First-principles data

Meep, on r2SCAN gives Y2InSi2 (P4/mbm, #127) (gap: HSE06, wavelength: 365, period: 100, width: 30, height: 150) a WGP extinction ratio at 365 nm of 32.8 dB and a wire-grid transmittance T at λ = 365 nm of 67 %.

Meep, on r2SCAN with the gap of HSE06 predicts that Rh3Ir5Sb8Se6S2 (P1, #1) has a WGP extinction ratio at 365 nm of 55.8 dB and a wire-grid transmittance T at λ = 365 nm of 58 %.

Meep, on r2SCAN+rVV10 with the gap of HSE06 predicts that Sc5InSn3Se12 (P3m1, #156) has a WGP extinction ratio at 365 nm of 57.5 dB and a wire-grid transmittance T at λ = 365 nm of 59 %.

Meep, on r2SCAN with the gap of HSE06 predicts that Cu2MgO4 (I41/a, #88) has a WGP extinction ratio at 365 nm of 33.5 dB and a wire-grid transmittance T at λ = 365 nm of 62 %.

Meep, on r2SCAN gives SrRhAl4Si2 (R-3m, #166) a WGP extinction ratio at 365 nm of 28.0 dB and a wire-grid transmittance T at λ = 365 nm of 65 %.

Meep, on r2SCAN with the gap of HSE06 gives skutterudite Co2Ge3Te3 (R-3, #148) a WGP extinction ratio at 365 nm of 45.3 dB and a wire-grid transmittance T at λ = 365 nm of 61 %.

Meep, on r2SCAN with the gap of HSE06 predicts that Lu2In2Te3Se (R-3m, #166) has a WGP extinction ratio at 365 nm of 41.3 dB and a wire-grid transmittance T at λ = 365 nm of 52 %.

Meep, on r2SCAN predicts that Zr2CoNiGeSb (P21/m) has a WGP extinction ratio at 365 nm of 30.3 dB and a wire-grid transmittance T at λ = 365 nm of 65 %.

Meep, on r2SCAN gives TaIrGe (F-43m) (gap: own, wavelength: 365, period: 100, width: 30, height: 150) a WGP extinction ratio at 365 nm of 50.0 dB and a wire-grid transmittance T at λ = 365 nm of 56 %.

Meep, on r2SCAN gives Ta2WCN2 (P3m1, #156) a WGP extinction ratio at 365 nm of 40.2 dB and a wire-grid transmittance T at λ = 365 nm of 59 %.

Meep, on r2SCAN predicts that Sc2ZrRu3 (P4/mmm, #123) has a WGP extinction ratio at 365 nm of 49.2 dB and a wire-grid transmittance T at λ = 365 nm of 60 %.

Meep, on r2SCAN+rVV10 with the gap of HSE06 predicts that Mg2Cd8Sb3As17 (C2, #5) has a WGP extinction ratio at 365 nm of 47.6 dB and a wire-grid transmittance T at λ = 365 nm of 60 %.

Meep, on r2SCAN predicts that manganese tetraboride (P63/mmc, #194) has a WGP extinction ratio at 365 nm of 25.5 dB and a wire-grid transmittance T at λ = 365 nm of 67 %.

Meep, on r2SCAN with the gap of HSE06 gives SrAl2As2 (P63/mmc, #194) a WGP extinction ratio at 365 nm of 37.1 dB and a wire-grid transmittance T at λ = 365 nm of 57 %.

Meep, on r2SCAN gives Y2GeSe (R-3m) a WGP extinction ratio at 365 nm of 20.3 dB and a wire-grid transmittance T at λ = 365 nm of 68 %.

Meep, on r2SCAN+U with the gap of HSE06 predicts that tungsten dioxide (P21/c, #14) has a WGP extinction ratio at 365 nm of 9.8 dB and a wire-grid transmittance T at λ = 365 nm of 79 %.